## Ga5PAs2Sb2 (P1), neutral Li interstitial, 30-atom cell
EV93 results
calculated largest energy gap near the Fermi level: 0.631 eV
calculated gap between the highest occupied and lowest unoccupied levels: 0.000 eV

## Ba3Fe2SnO9 (P-3m1)
rMS-RPBEl results
remark: doubtful: it includes the strain energy of another functional's geometry
E_f: -1.9 eV/atom

## CsAu2As (Cmcm)
TPSS results
E_f: -0.3 eV/atom

## MgCd2Zn3S6 (P3m1), neutral Cd vacancy (site 1 of 2), 48-atom cell
r2SCAN results
average outward movement of the atoms coordinating the defect site: -0.195 Å
largest displacement magnitude among host-lattice atoms: 0.205 Å

## CaPtAs (P-6m2), Sr_Ca defect, Sr doping level: 25%
HSE06 results
near-Fermi-level density of states (DOS, window half-width ≈ 0.4 eV): 0.362 states/eV per atom

## Ca3BPO3 (P63/mmc), P_B× defect, 48-atom host supercell
PBE0-1/3 results
calculated largest energy gap near the Fermi level: 4.400 eV
calculated gap between the highest occupied and lowest unoccupied levels: 4.400 eV

## Sc3NiGa3Ge2 (P31m)
LDA results
near-Fermi-level density of states (DOS, window half-width ≈ 0.4 eV): 0.489 states/eV per atom

## Na2AgPbCl6 (R3), Ca substituting for Na (site 1 of 2), 1 in 8
LDA results
near-Fermi-level density of states (DOS, window half-width ≈ 0.4 eV): 0.315 states/eV per atom

## Hf6Zr2Mn (P-62m), Hf_Zr× defect, 27-atom host supercell
r2SCAN+SOC results
near-Fermi-level density of states (DOS, window half-width ≈ 0.4 eV): 1.074 states/eV per atom

## Ag3SnSe3 (R-3), Sn_Ag× defect, 28-atom host supercell
HSE06 results
near-Fermi-level density of states (DOS, window half-width ≈ 0.4 eV): 0.163 states/eV per atom

## BiSb2GaTe6 (Cm), v_Te× defect (site 4 of 6), 30-atom host supercell
HSE06 results
remark: doubtful: the average over energy may be far from the value at the Fermi level itself, and can even change the other way
near-Fermi-level density of states (DOS, window half-width ≈ 0.4 eV): 0.248 states/eV per atom

## Sr3Mg2Au3Sn(110) surface (Amm2), d_slab = 8.2 Å
HSE03 results
WF: 2.9 eV

## ZrCrGe(10-10) surface (P-62m), d_slab = 5.8 Å
r2SCAN results
magnetization M: 0.9 μB per atom

## HfZrSn (Pnma), (001) surface, 13.6 Å film
MACE-MPA-0 (machine-learned potential) results
surface formation energy: 1.6 J m-2

## TiW3N4 (Imm2), v_N× defect (next to 2 Ti and 4 W), 32-atom host supercell
HSEsol results
near-Fermi-level density of states (DOS, window half-width ≈ 0.4 eV): 0.280 states/eV per atom

## K2Li2ThS4 (C2/m), P substituting for S (next to 1 Li), 1 in 16
TASK results
total spin magnetic moment of the cell: 1 μB
largest on-site spin moment: 0.348 μB

## NiGeP3 (Cc)
r2SCAN+rVV10 results
atomic volume: 16 Å³/atom

## Hf4ZrS10 (C2/m), sheet, thickness of 2 layers
HSE06+D3 results
energy of cleavage: 0.3 J m-2

## Ti2Nb3CN4 (P-6m2), C_i× defect, supercell size: 40 atoms, reference: pure elements
r2SCAN+SOC results
remark: doubtful: it includes the strain energy of another functional's geometry
ΔEf: -0.6 eV

## Mg4Rh5Zn (P4/mmm), neutral Mg vacancy (8-fold site), 40-atom cell
r2SCAN results
near-Fermi-level density of states (DOS, window half-width ≈ 0.4 eV): 0.769 states/eV per atom

## Pd2NiTe6(10-10) surface (P-31m), d_slab = 6.0 Å
SOGGA results
remark: doubtful: it includes the strain energy of another functional's geometry
surface formation energy: 0.7 J m-2

## Zr3TaWC5 (Cm)
optPBE-vdW results
near-Fermi-level density of states (DOS, window half-width ≈ 0.4 eV): 0.274 states/eV per atom

## Pt4In(100) surface (I4/m), d_slab = 6.3 Å
HISS results
calculated band gap: 0.0 eV

## V-phase Sc2AlSi2
r2SCAN results
atomic volume: 17 Å³/atom